Calculated properties

Q: What does PET-MAD-S 1.6 (machine-learned potential) give for I substituting for Se (site 2 of 3) in MgSn4Se5 (C2/m) (1 in 15)?
A: The substitution energy is 0.52 eV.

Q: What does SevenNet-l3i5 (machine-learned potential) give for S substituting for Se (site 2 of 4) in Li2ZnSnSe4 (Pc) (1 in 16)?
A: The substitution energy is -0.16 eV.